clean wurtzite ZnO(101̄0), surface Zn atom (bonded to 3 O, and to O of the adsorbate; 0.1 Å above the adsorbate-free surface's top heavy atom) beside reacted MoO2Cl2 (split into ClMoO2 (on O and Zn) and Cl (on Zn)), coverage = 0.75/nm2 by r2SCAN ΔSCF on r2SCAN+rVV10 geometries (remark: its lab check passed, but had no case like this; other products may be lower) → core-level Zn 2p3/2 binding-energy shift (relative to the substrate's own line) 0.40 eV, initial-state part of the Zn 2p3/2 shift (relative to the substrate's own line) 0.31 eV, final-state (screening) part of the Zn 2p3/2 shift (relative to the substrate's own line) 0.09 eV